{"formula": "Ba2Pd4AuSb3", "sg": "P-4m2, tetragonal", "xc": "r²SCAN+SOC", "volume [Å³ per atom]": 24}
{"formula": "Cu2GeTe3", "sg": "Cc", "xc": "PBEsol", "volume [Å³ per atom]": 26}
{"formula": "C10H15N3O8", "sg": "P1, triclinic", "xc": "HSE06+D3", "calculated smallest direct gap [eV]": 5.927}
{"formula": "MgHg3Te4", "sg": "R3m", "xc": "OFR2", "formation energy [eV per atom]": -0.3}
{"formula": "Mn2RuGa3", "sg": "P4/mmm, tetragonal", "xc": "r²SCAN", "magnetic moment [μB per atom]": 0.0}
{"formula": "GaAl4P4As", "sg": "R3m, rhombohedral", "case": "+3.6% shear strain between [0001] and [11-20]", "xc": "HSE06", "calculated smallest direct gap [eV]": 2.689, "hole mass (harmonic mean over directions) [m_e]": 0.337, "median energy of the optical transitions [eV]": 5.589}
{"formula": "wurtz-stannite Ag2HgGeS4", "sg": "Pmn2_1, orthorhombic", "xc": "MACE-MPA-0+D3(BJ) (machine-learned potential)", "bulk modulus [GPa]": 57}
{"formula": "Zn2PtO4", "sg": "Imma", "case": "Imma order with 46% unlike pairs", "xc": "SevenNet-0 (machine-learned potential)", "energy relative to the Cmmm order [meV/atom]": 138.6}
{"formula": "CsCdN3O6", "sg": "R3, rhombohedral", "xc": "PBEsol", "lowest optical phonon at the zone centre (negative if imaginary) [cm⁻¹]": 59.58, "mean electronic relative permittivity": 3.128, "long-wavelength refractive index (mean over directions)": 1.769, "birefringence (extraordinary less ordinary index)": -0.004}
{"formula": "Y2SnTe4", "sg": "Cm, monoclinic", "xc": "LDA", "remark": "doubtful: it includes the strain energy of another functional's geometry", "formation energy [eV per atom]": -1.0}
{"formula": "SbN3", "sg": "R3, rhombohedral", "xc": "PBEsol", "remark": "without LO-TO splitting", "highest zone-center phonon [cm⁻¹]": 899}
{"formula": "PdPt5B2", "sg": "Immm, orthorhombic", "xc": "MACE-MPA-0 (machine-learned potential)", "volume [Å³ per atom]": 14}
{"formula": "Ta5WCo6", "sg": "Immm", "case": "on the lattice of Ta5WMo6", "xc": "HSE06", "magnetic moment [μB per atom]": 1.0}
{"formula": "Mn2FeAs", "sg": "F-43m, cubic", "case": "+3% biaxial strain in the (110) plane", "xc": "LDA", "density of states within about 0.2 eV of the Fermi level [states/eV per atom]": 0.792, "mean Fermi velocity [10⁵ m/s]": 1.667, "spin polarisation near the Fermi level [%]": 91.46, "largest spin moment on one atom [μB]": 2.453, "magnetocrystalline anisotropy (positive for an easy axis) [meV/atom]": 0.011, "magnetocrystalline anisotropy per volume (positive for an easy axis) [MJ/m³]": 0.158}
{"formula": "Ba3FeTa2O9", "sg": "P-3m1, trigonal", "case": "+1.5% biaxial strain in the (0001) plane", "xc": "r²SCAN", "volume [Å³ per atom]": 14}
{"formula": "Zr2Cr2AlC3", "sg": "P6_3/mmc, hexagonal", "case": "on the lattice of Ti2Cr2AlC3", "xc": "r²SCAN", "density of states within about 0.4 eV of the Fermi level [states/eV per atom]": 0.498}